a Si vacancy near the SiO$_2$/Si$_{0.75}$Ge$_{0.25}$(110) interface (Si$_{0.75}$Ge$_{0.25}$ strained to Si) (2.9 angstroms inside the Si$_{0.75}$Ge$_{0.25}$ from interface 1) was studied in DFT-r2SCAN (remark: one site in one model; shallow levels aren't counted; includes a wider rearrangement of the stack; its rebonding leaves an atom further out short of a bond), where its charge state with minimum formation energy at the Si$_{0.75}$Ge$_{0.25}$ VBM equals 0.00 e and its stable charge state at the CBM of Si$_{0.75}$Ge$_{0.25}$ equals -2 e.
S on Si's site with added H near the interface of HfO2/SiO2 on Si0.75Ge0.25(001) strained to Si (2.5 Å into the Si0.75Ge0.25 from interface 1, the upper (001) face of Si0.75Ge0.25 against SiO2) was studied in TASK (remark: one site in one model; shallow levels aren't counted; includes a wider rearrangement of the stack), where its charge state with minimum formation energy at the Si$_{0.75}$Ge$_{0.25}$ VBM equals 1 e and its stable charge state at the CBM of Si$_{0.75}$Ge$_{0.25}$ equals -1 e.
Within HISS, V_Si close to the interface of Si grown pseudomorphically on Si$_{0.75}$Ge$_{0.25}$(001) (Si$_{0.75}$Ge$_{0.25}$ side of interface 1, depth 2.1 Å, 4 Si first neighbours) (remark: one site in one model; shallow levels aren't counted; a nearby site is lower; a lower state of another sort isn't counted) is found to have a charge state with minimum formation energy at the Si$_{0.75}$Ge$_{0.25}$ VBM of 1 e and a stable charge state at the CBM of Si$_{0.75}$Ge$_{0.25}$ of -2 e.